When tetragonal Ruddlesden–Popper La4310 is calculated with r2SCAN+DMFT at 600 K, the change in resistivity ρ on lowering the assumed scattering rate from Γ to Γ/10 is 19 %, the electronic contribution to the thermal conductivity of the paramagnetic phase at 600 K (DMFT) is 2.7 W/m-K and the DMFT power factor in the paramagnetic state at 600 K is 0.7 μW/(cm K²).

When CrMnSi$_4$ (P6$_2$22, hexagonal) (double counting: fixed, bands: r2scan, kelvin: 600) is calculated with r2SCAN+DMFT at 600 K with a fixed double counting, the change in resistivity ρ on lowering the assumed scattering rate from Γ to Γ/10 is 34 % and the electronic contribution to the thermal conductivity of the paramagnetic phase at 600 K (DMFT) is 3.2 W/m-K.

When LaCoSn (P4/nmm, tetragonal) (double counting: fixed, bands: r2scan, kelvin: 600) is calculated with r2SCAN+DMFT at 600 K with a fixed double counting, the change in resistivity ρ on lowering the assumed scattering rate from Γ to Γ/10 is 44 % and the electronic contribution to the thermal conductivity of the paramagnetic phase at 600 K (DMFT) is 7.5 W/m-K.

When Co8Ir (I4/mmm) is calculated with r2SCAN+DMFT at 600 K with a fixed double counting, the change in resistivity ρ on lowering the assumed scattering rate from Γ to Γ/10 is 46 %.

When MnBe$_3$ (P6$_3$/mmc, hexagonal) (double counting: fixed, bands: r2scan, kelvin: 600) is calculated with r2SCAN+DMFT at 600 K with a fixed double counting, the change in resistivity ρ on lowering the assumed scattering rate from Γ to Γ/10 is 27 % and the electronic contribution to the thermal conductivity of the paramagnetic phase at 600 K (DMFT) is 11.8 W/m-K.

When Fe$_5$Ge$_6$Te$_6$ (P$\bar{3}$m1, trigonal) (double counting: fixed, bands: r2scan, kelvin: 600) is calculated with r2SCAN+DMFT at 600 K with a fixed double counting, the change in resistivity ρ on lowering the assumed scattering rate from Γ to Γ/10 is 36 % and the electronic contribution to the thermal conductivity of the paramagnetic phase at 600 K (DMFT) is 4.5 W/m-K.

We ran r2SCAN+DMFT at 600 K with a fixed double counting on MnFe3Ga (P21/m) and found that its change in resistivity ρ on lowering the assumed scattering rate from Γ to Γ/10 is 1 %, its DMFT power factor in the paramagnetic state at 600 K is 0.1 μW/(cm K²) and its electronic contribution to the thermal conductivity of the paramagnetic phase at 600 K (DMFT) is 10.1 W/m-K.

When Th$_2$Mn$_6$CoNiP$_{24}$ (R$\bar{3}$, rhombohedral) (double counting: fixed, bands: r2scan, kelvin: 600) is calculated with r2SCAN+DMFT at 600 K with a fixed double counting, the change in resistivity ρ on lowering the assumed scattering rate from Γ to Γ/10 is 28 % and the electronic contribution to the thermal conductivity of the paramagnetic phase at 600 K (DMFT) is 3.3 W/m-K.